compound & system & theory & remark & initial-state O 1s binding-energy shift (relative to its element's mean in the defect-free film) [eV] & initial-state O 1s binding-energy shift (relative to the same atom without the defect) [eV] \\
\hline
amorphous Ga-Zn oxide (Ga:Zn = 1:1) & O atom (bonded to 2 Ga and 2 Zn; 3.57 Å from the defect) at an O vacancy holding two H (charge +2; as one H on metal and a hydroxyl; the missing O was bonded to 2 Ga and 1 Zn; nearest metals Ga at 1.5 Å, Zn at 2.4 Å, Ga at 2.5 Å, Zn at 3.1 Å and Zn at 3.3 Å) & DFT-r2SCAN & not checked against measurements; a learned potential made the glass; without the cell's charged background, about 0.2 eV higher per unit of positive charge; with the core hole its sign may differ & 0.41 & 0.05 \\
amorphous mixed oxide of indium, gallium and zinc in the atomic proportions 10:1:1 & O atom (bonded to 3 In; 2.98 Å from the defect) at an O vacancy holding two H (charge +2; as one H on metal and a hydroxyl; the missing O was bonded to 3 In and 1 Ga; nearest metals Ga at 1.8 Å, In at 2.2 Å, In at 2.5 Å, In at 2.8 Å and In at 3.6 Å) & DFT-r2SCAN & not checked against measurements; a learned potential made the glass; includes a lasting rearrangement of the glass; without the cell's charged background, about 0.2 eV higher per unit of positive charge; with the core hole its sign may differ & 0.02 & 0.14 \\
InGaZnO4 in a low-density amorphous state at 5.24 g/cm³ & O atom (bonded to 1 In, 1 Ga and 1 Zn; 2.32 Å from the defect) at an O vacancy with one H 2.1 Å away (charge -1; as H on metal; the missing O was bonded to 2 Ga and 1 Zn; the metals nearest to the vacant site are Ga at 1.4 Å, Ga at 1.4 Å, Zn at 1.9 Å, Ga at 3.8 Å and In at 3.8 Å) & DFT-r2SCAN & not checked against measurements; a learned potential made the glass; metals trap two of the electrons, and in HSE06 such forms are almost never as stable as charge +1; without the cell's charged background, about 0.2 eV higher per unit of positive charge; with the core hole its sign may differ & 0.53 & -0.10 \\
amorphous-phase Ga2O3 & O atom (bonded to 3 Ga; 3.52 Å from the defect) at an O vacancy holding two H (charge +2; as one H on metal and a hydroxyl; the missing O was bonded to 3 Ga; nearest metals Ga at 1.9 Å, Ga at 2.3 Å, Ga at 2.5 Å, Ga at 2.7 Å and Ga at 2.9 Å) & DFT-r2SCAN & not checked against measurements; a learned potential made the glass; without the cell's charged background, about 0.2 eV higher per unit of positive charge; with the core hole its sign may differ & 0.07 & 0.10 \\
amorphous In2O3 & O atom (bonded to 4 In; 3.11 Å from the defect) at an O vacancy with one H 2.1 Å away (charge -1; as H on metal; the missing O was bonded to 3 In; the metals nearest to the vacant site are In at 1.6 Å, In at 1.8 Å, In at 2.1 Å, In at 3.6 Å and In at 3.8 Å) & DFT-r2SCAN & not checked against measurements; a learned potential made the glass; it may ionize in a larger cell; metals trap two of the electrons, and in HSE06 such forms are almost never as stable as charge +1; without the cell's charged background, about 0.2 eV higher per unit of positive charge; with the core hole its sign may differ & -0.05 & -0.03 \\
amorphous mixed oxide of indium, gallium and zinc in the atomic proportions 3:1:2 & O atom (bonded to 1 In, 1 Ga and 2 Zn; 3.51 Å from the defect) at interstitial H (charge -1; as a hydroxyl; nearest metals Ga at 2.4 Å, Ga at 2.5 Å, In at 2.6 Å, In at 2.7 Å and Zn at 3.2 Å) & DFT-r2SCAN & not checked against measurements; a learned potential made the glass; it may ionize in a larger cell; metals trap two of the electrons, and in HSE06 such forms are almost never as stable as charge +1; without the cell's charged background, about 0.2 eV higher per unit of positive charge; with the core hole its sign may differ & 0.03 & 0.04 \\
amorphous mixed oxide of indium, gallium and zinc in the atomic proportions 3:2:1 & O atom (bonded to 2 In and 1 Ga; 3.08 Å from the defect) at an O vacancy holding one H (charge +1; as H on metal; the missing O was bonded to 1 In, 1 Ga and 1 Zn; nearest metals Ga at 1.7 Å, In at 2.0 Å, Zn at 3.2 Å, Ga at 3.2 Å and In at 3.7 Å) & DFT-r2SCAN & not checked against measurements; a learned potential made the glass; includes a lasting rearrangement of the glass; without the cell's charged background, about 0.2 eV higher per unit of positive charge; with the core hole its sign may differ & -0.25 & -0.07 \\
a-InZnO (In:Zn = 1:5) & O atom (bonded to 4 Zn; 3.66 Å from the defect) at an O vacancy (charge 0; the missing O was bonded to 1 In and 3 Zn; nearest metals Zn at 1.7 Å, Zn at 1.9 Å, Zn at 2.0 Å, In at 2.6 Å and Zn at 3.1 Å) & DFT-r2SCAN & not checked against measurements; a learned potential made the glass; it may ionize in a larger cell; with the core hole its sign may differ & 0.12 & 0.04 \\
a-GaZnO (Ga:Zn = 2:1) & O atom (bonded to 2 Ga and 1 Zn; 2.66 Å from the defect) at an O vacancy holding one H (charge +1; as H on metal; the missing O was bonded to 2 Ga and 2 Zn; nearest metals Ga at 2.2 Å, Zn at 2.4 Å, Ga at 2.4 Å, Zn at 2.6 Å and Ga at 3.5 Å) & DFT-r2SCAN & not checked against measurements; a learned potential made the glass; without the cell's charged background, about 0.2 eV higher per unit of positive charge; with the core hole its sign may differ & 0.54 & 0.29 \\
a-InGaO (In:Ga = 1:5) & O atom (bonded to 3 Ga; 3.92 Å from the defect) at interstitial H (charge -1; as H on metal; nearest metals Ga at 1.6 Å, Ga at 2.1 Å, In at 2.9 Å, Ga at 3.0 Å and Ga at 3.0 Å) & DFT-r2SCAN & not checked against measurements; a learned potential made the glass; usually not the lowest form at this charge; without the cell's charged background, about 0.2 eV higher per unit of positive charge; with the core hole its sign may differ & -0.32 & -0.15 \\
amorphous mixed oxide of indium, gallium and zinc in the atomic proportions 1:4:1 & O atom (bonded to 1 In, 1 Ga and 1 Zn; 3.62 Å from the defect) at an O vacancy (charge 0; the missing O was bonded to 1 In, 1 Ga and 1 Zn; nearest metals Ga at 1.5 Å, In at 1.8 Å, Zn at 2.5 Å, Ga at 3.3 Å and Ga at 3.5 Å) & DFT-r2SCAN & not checked against measurements; a learned potential made the glass; with the core hole its sign may differ & -0.66 & -0.40 \\
amorphous mixed oxide of indium, gallium and zinc in the atomic proportions 1:3:6 & O atom (bonded to 1 Ga and 3 Zn; 3.17 Å from the defect) at interstitial H (charge -1; as a hydroxyl; nearest metals Zn at 2.6 Å, Zn at 2.6 Å, Zn at 2.6 Å, Ga at 2.6 Å and Zn at 2.8 Å) & DFT-r2SCAN & not checked against measurements; a learned potential made the glass; it may ionize in a larger cell; metals trap two of the electrons, and in HSE06 such forms are almost never as stable as charge +1; includes a lasting rearrangement of the glass; without the cell's charged background, about 0.2 eV higher per unit of positive charge; with the core hole its sign may differ & -0.05 & -0.34 \\